LDA gives K4ClF3 (space group Pm-3m) (remark: doubtful: it includes the strain energy of another functional's geometry) an enthalpy of mixing ΔH_mix from the Fm-3m end members KCl and KF of 117.3 meV/atom.